Computed values

CuSbSe (space group Pbcn) by HSE06 => calculated direct band gap 0.53 eV
Zn2GeO4 (space group R-3) by r2SCAN => calculated direct band gap 2.67 eV [observed: band gap 4.9 eV (300 K)]
Cu₅MgO₈ (space group I4̄m2) by r2SCAN+U => calculated direct band gap 0.98 eV
Mg₃MoAs₂S₂ (space group P6₃/mmc) by HSE06 => calculated direct band gap 1.12 eV
GdAlNb₂O₆ (space group Ima2) by HSE06 => calculated direct band gap 2.23 eV, calculated Eg (with SOC) 2.21 eV
AgBr (space group P4/nmm) by HSE06 => calculated direct band gap 2.67 eV [observed: AgBr (phase not stated): smallest direct gap 4.44 eV (4.2 K, exciton peak plus binding energy, optical absorption)]
Cs₂P₄O₁₁ (space group Fmm2) by HSEsol => calculated direct band gap 6.89 eV, calculated Eg (with SOC) 6.89 eV, theoretical density 2.41 g/cm^3, decomposition energy ΔEd (compound minus competing phases) 31 meV per atom
Zr₃N₄ (space group R3̄m) by HSE06 => calculated direct band gap 2.33 eV, theoretical density 5.69 g/cm^3, decomposition energy ΔEd (compound minus competing phases) 78 meV per atom [observed: Zr3N4 (cubic (c-Zr3N4), I-43d): band gap 1.6 eV, density 7.15 g/cm³]
SrZnOSe (space group R3m) by rev-vdW-DF2 => calculated direct band gap 1.87 eV
ScGaO₃ (space group P6₃/mmc) by HSE06 => calculated direct band gap 4.80 eV, calculated Eg (with SOC) 4.70 eV, theoretical density 4.92 g/cm^3, decomposition energy ΔEd (compound minus competing phases) 12 meV per atom
ScAlTeO₆ (space group P312) by HSE06 => calculated direct band gap 5.30 eV, calculated Eg (with SOC) 5.18 eV
Cu₈GeTeS₅ (space group Pmn2₁) by r2SCAN => calculated direct band gap 0.83 eV